formula; system; method; remark; EA [eV]
ZrPtS2Se2; 2D form; DFT-PBEsol; doubtful; 5.1
Bi2Te2Se; 2D form; PBE+rVV10L; -; 4.6